Mn2Rh3Ge [#164], (11-20) facet, 4.2 Å film | DFT-PBEsol | magnetic moment: 1.44 μB/atom